Calculated properties

## Al9NbTaTi (Fmm2, #42)
WC results
DOS within ~0.4 eV of E_F: 0.269 states/eV per atom

## chalcopyrite GaCuTe2, -0.8% biaxial strain in the (001) plane
PBE results
a-axis length: 6.047 Å
unit cell dimension c: 12.27 Å
crystal density: 5.750 g/cm³
⟨d_NN⟩: 2.609 Å
minimum first-shell distance around Ga: 2.679 Å
maximum distance from Ga to its first-shell neighbors: 2.679 Å
observed: unstrained GaCuTe2 (chalcopyrite, I-42d): a = 6.013, c = 11.92 Å, density = 5.99 g/cm³

## SnFe4Lu2Si3 (Pma2, #28)
PBE results
magnetization M: 0.00 μB/atom

## ZnV4C3 (P63/mmc, #194)
MACE-MPA-0 (machine-learned potential) results
lowest q = 0 optical phonon frequency ν_opt (minus sign if imaginary): 59.35 cm⁻¹